According to HSE06@PBE, tetragonal SnGeO4 (I41/a, #88) has a calculated Eg (direct) of 2.975 eV. According to HSE06@PBE, trigonal PbCdTe2 (P3m1, #156) has a calculated Eg (direct) of 1.925 eV. According to GGA-PBE, a two-dimensional structure of GeO has a calculated Eg (direct) of 2.167 eV. According to GGA-PBE, monoclinic YGa2InN4 (P2/m, #10) has a calculated Eg (direct) of 0.357 eV. Measurements on MgTiO3 (R-3) find a band gap of 3.7 eV (298 K). According to LDA, geikielite (MgTiO3) (R-3) has a calculated Eg (direct) of 3.575 eV. According to r²SCAN, tetragonal Pb3SnTe4 (P4/mmm, #123) (-2.4% equibiaxial strain in (001)) has a calculated Eg (direct) of 0.432 eV. At the GW (G0W0@PBE) level, trigonal HfSnS2Se2 (P3m1, #156) (-1% equibiaxial strain in (0001)) shows a calculated Eg (direct) of 1.503 eV. At the HSE06@PBE level, hexagonal Si3As3N (P63/m, #176) (-1.5% equibiaxial strain in (0001)) shows a calculated Eg (direct) of 1.757 eV. At the GGA-PBEsol level, CdCO3 (Pnma) (on the lattice of SrCO3) shows a calculated Eg (direct) of 2.279 eV. According to GGA-PBEsol, CsTlF3 (Fm-3m) (+0.8% biaxial strain in the (110) plane) has a calculated Eg (direct) of 2.171 eV. At the r²SCAN level, trigonal ScGaAlN3 (P3m1, #156) shows a calculated Eg (direct) of 2.527 eV. At the r²SCAN level, Mg4ZrTiO8 (C2/m) (+4.5% uniaxial strain along [001]) shows a calculated Eg (direct) of 3.387 eV. According to PBE+D3, AgAl5Se8 (F-43m) (-3% biaxial strain in the (001) plane) has a calculated Eg (direct) of 0.886 eV. Experiment gives ZnS (P63mc) a band gap of 3.91 eV (2H, 2 K, gap at Gamma). According to B3LYP, wurtzite ZnS (P63mc) (started as wurtzite) has a calculated Eg (direct) of 3.815 eV. At the HSE06@PBE level, Y3Au3Sb4 (I-43d) (-2.4% biaxial strain in the (001) plane) shows a calculated Eg (direct) of 1.062 eV. According to PBE0@PBE, triclinic Cd4Si3GeN8 (P1, #1) has a calculated Eg (direct) of 3.752 eV.